* tetragonal (P42/nmc) HfO2 doped with 6.25 at.% Si (cation basis), in-plane lattice fixed to the polar phase's (111) plane at -1% biaxial strain, most stable orientation of this phase, one Hf30Si2O64 special quasirandom structure: r2SCAN (remark: the same calculation in r2SCAN+rVV10 missed its lab check; the tetragonal cell is distorted, and is tetragonal only on average) energy referenced to the polar Pca21 film -28.6 meV per formula unit
* tetragonal Pt2Si: RPBE + Boltzmann transport with electron-phonon scattering (remark: the same calculation in r2SCAN missed its lab check on Hall coefficients for a constant mean free path; so anisotropic that a polycrystal's value can lie far from the mean) weak-field ordinary Hall coefficient at 295 K with the magnetic field along the a axis -1.12 ×10⁻¹⁰ m³/C, R_H (ordinary, B → 0, B ∥ c, T = 295 K, negative if electron-like) 0.786 ×10⁻¹⁰ m³/C, orientation-averaged normal Hall coefficient at 295 K (low field, negative for n-type conduction) -0.483 ×10⁻¹⁰ m³/C, phonon-limited μ_H at 295 K (from directional averages) 10 cm2/V·s
* hydroxylated monoclinic HfO2(-111), with 2.3 terminal OH and 2.3 bridging OH per nm², O atom (bonded to C and Si, and to Hf of the surface; one of 2 alike) of intact adsorbed SiPh(OMe)3, coverage 0.76 per nm²: r²SCAN ΔSCF on r²SCAN+rVV10 geometries (remark: its lab check passed, but had no case like this) O 1s binding energy (referenced to the vacuum level of the adsorbate-free surface, calibrated to one measured line) 537.61 eV, ΔE_B(O 1s) relative to the substrate line 2.41 eV, O 1s core-level shift excluding final-state screening, relative to the same line of the substrate 1.44 eV, core-hole screening contribution to the O 1s BE shift relative to the substrate signal 0.97 eV
* interstitial N at the coincidence interface of Pnma NiSi(010) with two sheets of graphene, interfacial area of 1.13 nm² per solute, 4:21 surface-cell matching, rotated 12.6°, strains of 2.4% and 1% applied to the graphene: RPBE+D4 (remark: the same calculation in r2SCAN missed its lab check; an idealized interface, with no sites tried inside the graphene) change in work of separation per solute atom (Rice-Wang model, solute left on the graphene surface, negative for embrittlement) 5.52 eV
* single Ir adatom at a B-type step on Ir(111) with 50% Sn in the edge row, at every other site: PBEsol (remark: the same calculation in r2SCAN+rVV10 missed its lab check on metal adatoms; the adatom is metastable, as it's lower once it enters or rearranges the surface; the added element's arrangement is assumed) E_ads(step foot) relative to the gas-phase atom (negative = exothermic) -7.148 eV
* one Cl atom replacing one O atom in amorphous In-Zn oxide (In:Zn atomic ratio 5:1), at an O site originally bonded to Zn at 2.04 Å, In at 2.27 Å, In at 2.32 Å, In at 2.43 Å, In at 2.53 Å, Fermi level at the conduction band minimum, against ½Cl2 and ½O2: HISS (remark: a learned potential made the glass; not checked against measurements; one site in one model) energy of formation for charge state +1 1.23 eV, energy of formation for charge state -1 2.90 eV
* Mo(100) slab, initially bare, with F surface coverage of 1.3 atoms per square nanometre, reaction F(g) → F(surface), surface area of 0.79 nm² per cell: RPBE//r²SCAN+rVV10 (remark: r2SCAN+rVV10 missed its lab check; a rebuilt layer, which a real surface needn't reach; r2SCAN+rVV10's magnetism here may be an artefact) integral reaction energy at this coverage, averaged from zero coverage -5.06 eV
* OH-terminated α-cristobalite SiO2(101) bearing 4.9 single Si–OH groups per square nanometer, C atom (in C6H15HfO3; bonded to 3 H and C; one of 3 alike) of the adsorbed product of the step O-H* + Hf(OEt)4 → O-Hf(OEt)3* + EtOH, surface coverage 0.61 nm⁻²: r²SCAN ΔSCF on r²SCAN+rVV10 geometries (remark: not checked against measurements; the product may have lower forms) core-level C 1s binding-energy shift (relative to C bonded to 3 H and C in gaseous Hf(OEt)4) -0.35 eV, initial-state part of the C 1s shift (relative to C bonded to 3 H and C in gaseous Hf(OEt)4) 0.32 eV, final-state (screening) part of the C 1s shift (relative to C bonded to 3 H and C in gaseous Hf(OEt)4) -0.67 eV
* O vacancy near the SiO2/Si0.5Ge0.5(001) interface, with Si0.5Ge0.5 strained to Si, molecular O2 reference state, Fermi level at E_v of Si0.5Ge0.5, site bonded to 2 Si lying 5.6 Å into amorphous SiO2 from interface 2: HISS (remark: one site in one model; not checked against measurements) formation energy for a defect charge of 0 6.13 eV
* substitutional fluorine impurity (F_O) in low-density (5.53 g cm⁻³) amorphous InGaZnO4, on O site, pre-defect bond distances to Ga/Zn/Zn = 1.85/1.87/1.97 Å, E_C − E_F = 0, w.r.t. ½F2 and ½O2: HISS (remark: a learned potential made the glass; not checked against measurements; one site in one model; includes a lasting rearrangement of the glass) energy of formation for charge state -1 0.30 eV
* a-Al2O3 slab with 7.2 surface OH per nm², reaction [C2H2N3]* + Mo(CO)6 → [C2H2N3]Mo(CO)5* + CO at a full inhibitor layer of 1,2,4-triazole (bound by triazole + OH* → C2H2N3* + H2O; 2.7 per nm²), less one molecule per cell,, A = 1.11 nm² per cell: optB88-vdW//r²SCAN+rVV10 (remark: not checked against measurements; an unconfirmed saddle; one patch of a glass that a learned potential made; the slab has a lower form) transition-state energy referenced to the reactants at infinite separation 0.71 eV, reaction barrier from the adsorbed state 1.47 eV
* two-atom system of uncharged Sb and Hg in free space, lowest-energy state found, with respect to the isolated atoms: scalar-relativistic r²SCAN (remark: not checked against measurements) pair interaction energy at an interatomic distance of 2.6 Å 0.106 eV, pair interaction energy at an interatomic distance of 2.8 Å -0.106 eV, pair interaction energy at an interatomic distance of 3 Å -0.158 eV
* wz-Al0.83Sc0.17N with a cation-site Y concentration of 16.7%, zero pressure, one Al32Sc8Y8N48 SQS: r2SCAN (remark: not checked against measurements) a-axis length 3.311 Å, cell parameter c 5.092 Å
* an isolated pair of neutral K and Fe atoms, lowest electronic state found, head-on collision, by centre-of-mass energy: scalar-relativistic CCSD(T) (remark: not checked against measurements) minimum internuclear distance at a collision energy of 1 eV 2.121 Å, minimum internuclear distance at a collision energy of 3 eV 1.805 Å, minimum internuclear distance at a collision energy of 10 eV 1.469 Å, minimum internuclear distance at a collision energy of 30 eV 1.192 Å, minimum internuclear distance at a collision energy of 100 eV 0.909 Å, minimum internuclear distance at a collision energy of 300 eV 0.694 Å
* Ag substituting for Mo at the (112)[1-10] symmetric tilt grain boundary in C11b MoSi2, 1.22 solute atoms per nm²: RPBE (remark: not checked against measurements) E_seg at the most stable site vs. the same site type in bulk MoSi2 (negative if bound) -0.86 eV
* breaking of the Si–O bond in the SiO2 model compound SiF3-OSiH3 by HF combined with HCl under aqueous conditions, associative mechanism, not the lowest pathway located, 3 additional explicit waters, preformed etchant complex at 1 mol/L: ωB97M-V/SMD//B3LYP-D4 (remark: this method missed its lab check) ΔG‡ at 25 °C (maximum rise in G from the reactants or any prior minimum) 46.5 kJ/mol